DFT results

- beta-GaSe, 2D sheet, 1 layer: rev-vdW-DF2 cleaving energy 0.2 J/m2
- SiGe (space group No. 1), point defect P<sub>Ge</sub> (site 6 of 6), 1 in 24: PET-MAD-S 1.6 (machine-learned potential) ΔE<sub>sub</sub> 0.1 eV
- RuB<sub>2</sub> (space group No. 59): GGA-PBEsol formation enthalpy -0.3 eV atom⁻¹
- B20 RuGe (space group P213), (001) surface, 9.7 Å film: GGA-PBEsol average nearest-neighbor distance 2.457 angstrom, slab thickness between the outermost nuclei 8.066 angstrom, min. internuclear distance 2.438 angstrom
- Sn<sub>4</sub>S<sub>7</sub>Se (space group No. 8): PBE+D3(BJ) mean interlayer d-spacing 5.839 angstrom
- In<sub>4</sub>SbAs<sub>3</sub> (space group No. 111), point defect Se<sub>As</sub> (site 1 of 2), under +3% of biaxial strain in the (001) plane, 8.33% Se: GGA-PBEsol cell parameter a 6.370 angstrom, c-axis lattice parameter 6.039 angstrom, mean dopant-site bond length (CN = 4) 2.787 angstrom, change in cell volume per atom 0.605 %
- rutile TiO<sub>2</sub> (space group No. 136), (100) facet, 9.2 Å film: PBE+U (remark: doubtful: it includes the strain energy of another functional's geometry) E<sub>surf</sub> 1.0 J/m2 [experiment: TiO2 (rutile, P42/mnm): mean surface energy = 2.2 J/m² (calorimetry)]
- Ga<sub>3</sub>Al<sub>2</sub>Sb<sub>5</sub> (space group No. 160), (11-20) facet, 4.4 Å film: GGA-PBE electron affinity (EA) 3.8 eV
- Cu2Sb-type MnAlGe (space group P4/nmm): GGA-PBE net spin moment 0.6 μ_B/atom [experiment: saturation moment per atom = 0.567 μB (Cu2Sb type, spontaneous moment)]
- Ga2CS (space group R3m), (11-20) surface, 8.8 Å film: HSE06@PBE electron affinity (EA) 4.0 eV
- NbW<sub>3</sub>S<sub>8</sub> (space group No. 8): r²SCAN+D3(BJ) cell parameter a 11.15 angstrom, lattice constant b 6.440 angstrom, c-axis lattice parameter 6.317 angstrom, crystallographic density D<sub>x</sub> 6.896 g cm⁻³, average nearest-neighbor distance 2.410 angstrom, angle β between the conventional lattice vectors a and c 107.0 °
- Hg<sub>2</sub>SSe (space group No. 156), point defect v<sub>Se</sub><sup>0</sup>, 36-atom cell, from the pure elements: GGA-PBE formation enthalpy 1.9 eV